1. antifluorite Li$_{2}$Se (space group Fm-3m, cubic): DFT (PBEsol) mean electron effective mass 0.37 electron masses